Calculated properties

AgHg2InSe3S (Cm) / HSE06 hybrid DFT (remark: doubtful: it includes the strain energy of another functional's geometry) / mixing energy relative to AgHg2InS4 and AgHg2InSe4 in the Cm structure: 10.61 meV atom⁻¹